First-principles data

DFT-r2SCAN gives scheelite SrWO4 in I41/a (gap: HSE06, wavelength: 589, thickness: 500) a calculated Kane parameter Ep for the transition across the lowest direct bandgap of 0.00 eV.

r²SCAN+rVV10 gives the (11-20) surface plane of ordered Bi2Te1.5S1.5 in R3m a surface energy σ of 0.6 J/m2.

r²SCAN+rVV10 predicts that Na2N2F in R-3m has a formation energy per atom of -1.3 eV atom⁻¹.

Eliashberg theory (on r²SCAN's linear response, with PBEsol's spin-orbit correction) predicts that HfTaC2 in R-3m has an intrinsic coherence length ξ0 (r²SCAN, SOC-corrected where applicable) of 178 nm, an electron–phonon coupling constant times mean square phonon energy (r2SCAN, including any spin–orbit correction) of 1235 meV² and an ω_log (r2SCAN, with any SOC correction) of 27.8 meV.